Task: estimate the r²SCAN+rVV10 with HSE06 band edges result for MAX-phase Ti$_{2}$AlN(0001) on a thortveitite-type In$_{2}$Si$_{2}$O$_{7}$(010) substrate (remark: this method failed a lab check: a barrier's change between two metals on one substrate).
Answer: n-type barrier height 0.207 eV and p-type barrier height 4.57 eV

Q: What does r²SCAN+rVV10 give for tetragonal Mo$_{5}$Si$_{3}$(110) on top of cubic LuMg(100)?
A: The interfacial work of separation is 3.36 J m⁻², the shortest nearest-neighbor distance across the interface is 2.67 Å and the Φ(film) − Φ(substrate) is 1.63 eV.

Q: What does r²SCAN+rVV10 give for Fm-3m Pb(110) on Pnma Ca2SiO4(100)?
A: The shortest nearest-neighbor distance across the interface is 2.52 Å and the interface dipole barrier is 1.90 eV.

Task: estimate the r²SCAN+rVV10 with HSE06 band edges result for Fm-3m TiN(100) on Pnma MoO3(100) (remark: this method failed a lab check: a barrier's change between two metals on one substrate).
Answer: n-type barrier height 0.268 eV and p-type barrier height 2.94 eV

Task: estimate the r²SCAN+rVV10 result for the 2D heterostructure PtTe$_{2}$/Bi$_{2}$Te$_{3}$ (remark: unreliable, as it has next to no gap).
Answer: interlayer binding energy 14.7 meV/Å^2, interfacial distance 3.62 Å and interfacial dipole step ΔV -0.0552 eV

Task: estimate the r²SCAN+rVV10 result for λ-NdBO$_{3}$(100) on top of orthorhombic LiB$_{3}$O$_{5}$(210).
Answer: interfacial work of separation 1.38 J m⁻², shortest nearest-neighbor distance across the interface 1.46 Å and interface dipole barrier -1.15 eV

Q: What does r²SCAN+rVV10 give for Fm-3m Au(100) on P63/mmc BaNiO3(10-10)?
A: The shortest nearest-neighbor distance across the interface is 3.25 Å and the interface dipole barrier is 1.46 eV.

Task: estimate the r²SCAN+rVV10 with HSE06 band edges result for the orthorhombic K$_{2}$Se$_{3}$(100)/trigonal La$_{2}$O$_{2}$S(01-11) heterojunction.
Answer: valence band offset ΔE$_{v}$ (positive if lower in the substrate) 0.581 eV and conduction band offset ΔE$_{c}$ (positive if lower in the substrate) -2.02 eV

Q: What does r²SCAN+rVV10 with HSE06 band edges give for P-4m2 HgCdTe2(001) [zincblende (100)] on P-4m2 InGaSb2(100) [zincblende (110)]?
A: The valence band offset ΔE$_{v}$ (positive if lower in the substrate) is -0.604 eV and the conduction band offset ΔE$_{c}$ (positive if lower in the substrate) is -0.284 eV.

Q: What does r²SCAN+rVV10 give for P-3m1 HfS2(0001) on R-3m Bi2Se3(0001)?
A: The interfacial work of separation is 0.239 J m⁻², the shortest nearest-neighbor distance across the interface is 3.46 Å and the interface dipole barrier is 0.0692 eV.

Task: estimate the r²SCAN+rVV10 with HSE06 band edges result for Fm-3m Pb(100) on C2/m Al2O3(100) (remark: this method failed a lab check: a barrier's change between two metals on one substrate).
Answer: n-type barrier height 2.51 eV and p-type barrier height 4.13 eV

Task: estimate the r²SCAN+rVV10 with HSE06 band edges result for C2/m MgV2O6(10-1) on Fd-3m Si(110), fit 4.
Answer: valence band offset ΔE$_{v}$ (positive if lower in the substrate) -3.05 eV and conduction band offset ΔE$_{c}$ (positive if lower in the substrate) -0.185 eV

Task: estimate the r²SCAN+rVV10 result for Ruddlesden-Popper Ba$_{2}$ZrS$_{4}$(001) on top of cubic BeS(100).
Answer: interfacial work of separation 1.33 J m⁻², shortest nearest-neighbor distance across the interface 2.01 Å and interface dipole barrier -2.25 eV

Q: What does r²SCAN+rVV10 give for delta-MoN [P6$_{3}$mc, #186]?
A: The adhesion energy per unit area on Mg(0001) calculated with r2SCAN+rVV10 is 2.27 J m⁻² and the wetting ratio W$_{ad}$/2γ with Mg(0001) (r²SCAN+rVV10) is 1.599.

Task: estimate the r²SCAN with HSE06 band edges result for NbW on amorphous HfSiO4 (remark: a learned potential made the glass; doubtful).
Answer: p-type barrier height 4.61 eV

Task: estimate the a dielectric-dependent hybrid with spin–orbit coupling result for β-Al0.25Ga1.75O3/β-Al0.5In0.25Ga1.25O3 on β-Al0.5In0.25Ga1.25O3(001) (remark: this method failed a lab check: barrier for holes).
Answer: valence band offset ΔE$_{v}$ (positive if lower in the second layer) -0.0635 eV

Q: What does r²SCAN+rVV10 give for Sn4GeTe4Se [R3m]?
A: The magnetic moment is 0.00 μB per atom.

Task: estimate the r²SCAN+rVV10 result for Fm-3m Na2O(110) on Cmc21 SrBi2Ta2O9(100), fit 2.
Answer: shortest nearest-neighbor distance across the interface 2.13 Å

Task: estimate the r²SCAN+rVV10 result for Fm-3m MgSe(100) on P31c Ge3N4(10-10).
Answer: interfacial work of separation 1.31 J m⁻², shortest nearest-neighbor distance across the interface 1.95 Å and interface dipole barrier -0.870 eV

Task: estimate the r²SCAN+rVV10 result for tetragonal HfH$_{2}$(101) on top of tetragonal AlGaAs$_{2}$(100) [zincblende (110)], fit 3.
Answer: shortest nearest-neighbor distance across the interface 2.34 Å and interface dipole barrier -0.726 eV

Task: estimate the r²SCAN+rVV10 result for hexagonal K$_{3}$Sb(0001) on top of cubic CdS(110).
Answer: interfacial work of separation 0.598 J m⁻², shortest nearest-neighbor distance across the interface 2.76 Å and interface dipole barrier -2.08 eV

Task: estimate the DFT-r2SCAN result for Ba$_{8}$Zr$_{3}$Sb$_{4}$O$_{24}$ [I4/mmm, #139].
Answer: calculated density 6.52 g/cm^3, E$_{hull}$ (compound itself excluded from the hull) -39 meV per atom and E$_{coh}$ 5.72 eV per atom

Task: estimate the r²SCAN+rVV10 result for monoclinic HfS$_{3}$(001) on top of orthorhombic Pb$_{3}$O$_{4}$(100).
Answer: interfacial work of separation 0.335 J m⁻², shortest nearest-neighbor distance across the interface 3.06 Å and interface dipole barrier -0.0573 eV

Q: What does r²SCAN+rVV10 with HSE06 band edges give for the orthorhombic Au$_{2}$O$_{3}$(010)/cubic SrTiO$_{3}$(110) heterojunction?
A: The valence band offset ΔE$_{v}$ (positive if lower in the substrate) is 0.532 eV and the conduction band offset ΔE$_{c}$ (positive if lower in the substrate) is -0.303 eV.

Task: estimate the r²SCAN+rVV10 result for hexagonal Hf$_{5}$Si$_{3}$(10-10) on top of body-centered tetragonal In(001).
Answer: interfacial work of separation 2.67 J m⁻², shortest nearest-neighbor distance across the interface 2.67 Å and Φ(film) − Φ(substrate) -0.335 eV

Task: estimate the r²SCAN+rVV10 result for Fm-3m Pb(110) on Ia-3 Tm2O3(110) (remark: this method failed a lab check: work of separation).
Answer: interfacial work of separation 0.866 J m⁻²

Experimentally, Mn5Ge3 (P63/mcm) has a saturation moment per atom of 1.56 μB (hexagonal Mn5Si3 (D8_8) type, earlier measurement).
Task: estimate the DFT-r2SCAN result for Mn$_{5}$Ge$_{3}$ [P6$_{3}$/mcm, #193].
Answer: magnetic moment 1.92 μB per atom

Task: estimate the r²SCAN+rVV10 result for body-centered tetragonal In(101) on top of monoclinic TaAs$_{2}$(10-1), fit 2.
Answer: interfacial work of separation 1.18 J m⁻², shortest nearest-neighbor distance across the interface 2.78 Å and Φ(film) − Φ(substrate) -1.12 eV

Task: estimate the r²SCAN+rVV10 result for P63/mmc AuSn(0001) on Fm-3m Xe(111) (remark: this method failed a lab check: work of separation).
Answer: interfacial work of separation 0.255 J m⁻²

Task: estimate the r²SCAN+rVV10 with HSE06 band edges result for the tetragonal CuInS$_{2}$(101)/orthorhombic RuAs$_{2}$(010) heterojunction, fit 2.
Answer: valence band offset ΔE$_{v}$ (positive if lower in the substrate) 0.211 eV and conduction band offset ΔE$_{c}$ (positive if lower in the substrate) 0.401 eV

Task: estimate the r²SCAN+rVV10 with HSE06 band edges result for Fm-3m LiCl(100) on I-42m Zr3GeO8(001).
Answer: valence band offset ΔE$_{v}$ (positive if lower in the substrate) 0.119 eV and conduction band offset ΔE$_{c}$ (positive if lower in the substrate) 2.30 eV

Q: What does r²SCAN+rVV10 give for orthorhombic Sb$_{2}$S$_{3}$(100) on top of tetragonal AgInSe$_{2}$(101)?
A: The interfacial work of separation is 0.234 J m⁻², the shortest nearest-neighbor distance across the interface is 2.65 Å and the interface dipole barrier is -0.446 eV.